DFT results

Formula, System, Theory, Remark, Result
(0001) surface of β-Si₃N₄ with NH₂ and NH coverages of 6.0 and 6.0 nm⁻², "In atom (bonded to 3 C, and to N of the surface) of intact adsorbed InMe3, coverage 0.67 per nm²", r2SCAN ΔSCF on r2SCAN+rVV10 geometries, "its lab check passed, but had no case like this; its calibration, in a metal, may not carry over", BE(In 3d5/2) relative to E_vac of the surface prior to adsorption (single-line experimental calibration) 447.66 eV
"Al₂O₃(0001) (α phase, clean surface)", "In atom (in CH3In; bonded to C, and to 3 O of the surface) of reacted InMe3 (split into CH3In (on O) and 2 × CH3 (on Al)), coverage 0.73 per nm²", PBEsol ΔSCF on r2SCAN+rVV10 geometries, "its lab check passed, but had no case like this; its calibration, in a metal, may not carry over; other products may be lower", BE(In 3d5/2) relative to E_vac of the surface prior to adsorption (single-line experimental calibration) 450.18 eV
NiAl(110) (clean surface), "In atom (bonded to 3 Cl, and to Ni of the surface) of intact adsorbed InCl3, coverage 1.08 per nm²", RPBE ΔSCF on r2SCAN+rVV10 geometries, "its lab check passed, but had no case like this; its calibration, in a metal, may not carry over", In 3d5/2 core-level binding energy relative to EF (calibrated against one experimental peak) 444.39 eV
clean amorphous InGaZnO₄ surface, "surface In atom (bonded to 4 O, and to Cl of the adsorbate; 1.1 Å below the adsorbate-free surface's top heavy atom) beside intact adsorbed ZnCl2, coverage 0.86 per nm²", PBEsol ΔSCF on r2SCAN+rVV10 geometries, "its lab check passed, but had no case like this; one small patch, and a learned potential made the glass; its calibration, in a metal, may not carry over", BE(In 3d5/2) relative to E_vac of the surface prior to adsorption (single-line experimental calibration) 450.37 eV
GaAs(110) (clean surface), "In atom (in C2H6In; bonded to 2 C, and to As of the surface) of reacted InMe3 (split into C2H6In (on As) and CH3 (on Ga)), coverage 0.74 per nm²", PBEsol ΔSCF on r2SCAN+rVV10 geometries, "its lab check passed, but had no case like this; its calibration, in a metal, may not carry over; other products may be lower", BE(In 3d5/2) relative to E_vac of the surface prior to adsorption (single-line experimental calibration) 449.60 eV
gaseous triethylindium (InEt3), "In atom (bonded to 3 C), isolated molecule", PBEsol ΔSCF on r2SCAN+rVV10 geometries, "its lab check passed, but lacked some of these elements; its calibration, in a metal, may not carry over", "In 3d5/2 binding energy (referenced to the vacuum level, calibrated to one measured line) 450.12 eV"
bare bixbyite In2O3(111), surface In atom (bonded to 6 O; 0.8 Å below the surface's top heavy atom), HSE06 ΔSCF on r2SCAN+rVV10 geometries, "its calibration, in a metal, may not carry over", "In 3d5/2 binding energy (referenced to the vacuum level, calibrated to one measured line) 448.84 eV"
α-cristobalite SiO₂(101) slab with single (Q3) silanols at a coverage of 4.9 nm⁻², "In atom (bonded to 3 C, and to O of the surface) of intact adsorbed InMe3, coverage 0.61 per nm²", HSE06 ΔSCF on r2SCAN+rVV10 geometries, "its lab check passed, but had no case like this; its calibration, in a metal, may not carry over", BE(In 3d5/2) relative to E_vac of the surface prior to adsorption (single-line experimental calibration) 449.48 eV
gaseous (3-dimethylaminopropyl)dimethylindium (InMe2(dmp)), "In atom (bonded to 3 C and N), isolated molecule", RPBE ΔSCF on r2SCAN+rVV10 geometries, "its lab check passed, but lacked some of these elements; its calibration, in a metal, may not carry over", "In 3d5/2 binding energy (referenced to the vacuum level, calibrated to one measured line) 449.08 eV"
"(0001)-oriented wurtzite-phase ZnO, surface-hydroxylated to 5.6 bridging OH groups/nm²", "In atom (in C2H6In; bonded to 2 C, and to 2 O of the surface) of the adsorbed product of the step O-H* + InMe3 → O-InMe2* + CH4, coverage 0.92 per nm²", PBEsol ΔSCF on r2SCAN+rVV10 geometries, "its lab check passed, but had no case like this; the slab has an unscreened polarization field; the slab's own field lowers the top's lines by roughly 0.2 eV against the substrate's; its calibration, in a metal, may not carry over; the product may have lower forms", BE(In 3d5/2) relative to E_vac of the surface prior to adsorption (single-line experimental calibration) 447.33 eV
"Si(100)-(2×1), with one Cl on each dimer atom", "In atom (in C2H6In; bonded to 2 C, and to Cl of the surface) of reacted InMe3 (split into C2H6ClIn (with Cl from the slab, with no bond to the surface) and CH3 (on Si)), coverage 0.85 per nm²", HSE06 ΔSCF on r2SCAN+rVV10 geometries, "its lab check passed, but had no case like this; its calibration, in a metal, may not carry over; other products may be lower", BE(In 3d5/2) relative to E_vac of the surface prior to adsorption (single-line experimental calibration) 450.44 eV
InAs(110) (clean surface), surface In atom (bonded to 3 As; 0.7 Å below the surface's top heavy atom; one of 6 alike), PBEsol ΔSCF on r2SCAN+rVV10 geometries, "its calibration, in a metal, may not carry over", "In 3d5/2 binding energy (referenced to the vacuum level, calibrated to one measured line) 449.20 eV"